Computed values

Sb on InAs(110) was studied in r2SCAN, where its interface energy equals 0.553 J/m^2. orthorhombic ScSe3 (No. 63) was studied in r2SCAN, where its atomic volume equals 21.7 A^3/atom. P21/c LaTaO4(001) on Ibam SiS2(010) was studied in r²SCAN+rVV10, where its work per unit area to separate the interface into two free surfaces equals 0.279 J/m^2, its minimum distance across the interface d_min equals 2.92 Å and its interface dipole equals -0.00187 eV. triclinic Si2C2H3Cl5 (No. 2) was studied in r2SCAN, where its D_calc equals 1.78 g/cm^3, its formation energy with respect to competing phases equals 33 meV atom⁻¹ and its atomisation energy per atom equals 4.02 eV/atom. Within r²SCAN+rVV10 with HSE06 band edges, a NiSi2(111) (Fm-3m)/Ca3VN3(010) (Cmcm) stack (remark: this method failed a lab check: a barrier's change between two metals on one substrate) is found to have an electron barrier height of 0.947 eV and a hole barrier height of 0.960 eV. Within r²SCAN+rVV10, the In(101) (I4/mmm)/CuScO2(10-10) (P63/mmc) interface is found to have a minimum distance across the interface d_min of 2.51 Å and an interface dipole of 0.290 eV. Pmmn RuB2(100) on P63/mmc BN(0001) was studied in r²SCAN+rVV10 (remark: this method failed a lab check: work of separation), where its work per unit area to separate the interface into two free surfaces equals 0.455 J/m^2. Within r²SCAN+rVV10 with HSE06 band edges, Pm-3m SrTiO3(110) on P-4m2 Ga2AsP(100) [zincblende (110)] is found to have a band offset VBM(film) − VBM(substrate) of -3.19 eV and a band offset CBM(film) − CBM(substrate) of -1.62 eV. CdCl2 on HfSSe was studied in r²SCAN+rVV10 with HSE06 band edges (remark: this method failed a lab check: barrier for holes), where its band offset VBM(bottom layer) − VBM(top layer) equals 2.71 eV. I4mm Pb2ZrTiO6(110) [perovskite (100)] on Pbam Bi2Al4O9(001) was studied in r²SCAN+rVV10, where its work per unit area to separate the interface into two free surfaces equals 0.985 J/m^2, its minimum distance across the interface d_min equals 2.16 Å and its interface dipole equals 1.04 eV. Within r²SCAN+rVV10, the YNiBi(110) (F-43m)/CdTe(110) (F-43m) interface is found to have a work per unit area to separate the interface into two free surfaces of 1.42 J/m^2, a minimum distance across the interface d_min of 2.64 Å and an interface dipole of -0.332 eV. the LaCuO3(01-12) (R-3c)/ZrH2(101) (I4/mmm) interface, fit 2 was studied in r²SCAN+rVV10, where its work per unit area to separate the interface into two free surfaces equals 6.86 J/m^2, its minimum distance across the interface d_min equals 1.92 Å and its Φ(film) − Φ(substrate) equals 2.55 eV. P4mm PbTiO3(100) on F-43m ZnS(110) was studied in r²SCAN+rVV10, where its work per unit area to separate the interface into two free surfaces equals 0.683 J/m^2, its minimum distance across the interface d_min equals 2.04 Å and its interface dipole equals -0.736 eV. Within r²SCAN+rVV10, the PtSn(10-11) (P63/mmc)/Ba2ZnAs2(010) (Ibam) interface is found to have a minimum distance across the interface d_min of 2.52 Å and an interface dipole of 2.73 eV. Within r²SCAN+rVV10, P-4m2 AlInAs2(100) [zincblende (110)] on P21/c La2SiO5(10-1) is found to have a work per unit area to separate the interface into two free surfaces of 1.25 J/m^2, a minimum distance across the interface d_min of 1.79 Å and an interface dipole of 1.70 eV. Within r²SCAN+rVV10, Zn(0001) on BaO-ended BaZrO3(001) (cubic perovskite structure) (remark: this method failed a lab check: a work of adhesion's change between two substrates) is found to have a reversible work per unit area to separate the interface into two free surfaces of 0.800 J/m^2, a Wad (capped at 2γ_metal) of 0.796 J/m^2 and a Young's contact angle of 67.7 deg.